At the LAK on r2SCAN geometries level, 4H-SiC (P63mc) with Mn on 6.25% of the C sites (3.0×10²¹ cm⁻³) (periodic array of neutral dopants, site beside 4 Si (hexagonal), at the undoped r2SCAN lattice, site symmetry m, no spin-orbit coupling) (remark: not checked against measurements; another form is close in energy, and other methods may prefer it) shows a theoretical mean position of the majority-spin Mn d level in the band gap with respect to the valence band top of 0.69 eV, a theoretical bottom edge of the Mn d level (majority spin) in the gap relative to the VBM of -0.30 eV, a theoretical top of the majority-spin Mn d impurity band in the band gap, measured from the valence band maximum of 1.37 eV, a filling of the majority-spin manganese d level in the gap of 100 % and a localization on Mn of the majority-spin Mn d level in the gap of 71 %.
According to LAK on r2SCAN geometries, Si3Ge:Mn (P-4m2, [Mn] = 7.5×10²⁰ cm⁻³, 6.25% of Ge sites) (ordered alloy, periodic array of neutral dopants, at the undoped r2SCAN lattice, no spin-orbit coupling) (remark: not checked against measurements; the valence band edge is ill-defined) has a theoretical mean position of the majority-spin Mn d level in the band gap with respect to the valence band top of 0.53 eV, a theoretical bottom edge of the Mn d level (majority spin) in the gap relative to the VBM of 0.35 eV, a theoretical top of the majority-spin Mn d impurity band in the band gap, measured from the valence band maximum of 0.81 eV, a filling of the majority-spin manganese d level in the gap of 0.0 % and a localization on Mn of the majority-spin Mn d level in the gap of 29 %.